Computed values

When Al3PAsSb (space group P3m1, trigonal) is calculated with PBEsol, the harmonic mean of the directional hole effective masses is 0.245 m_0.